First-principles data

At the PBEsol on HSE06 geometries level, Re in an interstitial position (Re_i) in Si (charge -1, spin 1, about Td symmetry, nucleus: Si with 4 Si at 2.31 to 2.39 Å and 1 Re at 2.46 Å, 2.46 Å from the atom with the most spin, mean of 4 alike) (remark: sensitive to the k-mesh; the isotropic part lacks core polarization) shows a ²⁹Si a_iso of -5.55 MHz and an anisotropic part b of the silicon-29 hyperfine interaction (where A∥ = a + 2b) of 3.57 MHz.